DFT results

## Sr dopant in GaN
HSE06 multiphonon capture (equal parabolas, linear coupling) plus radiative capture results
base-10 logarithm of the hole capture coefficient: -7.63 cm³/s